Computed values

4H-SiC (space group P63mc), Mg on Si's site next to P on C's site, 4H polytype, charge -1, C3v symmetry by RPBE at r2SCAN's lattice => average distance between the defect Mg atom and 3 neighboring C atoms 2.039 angstrom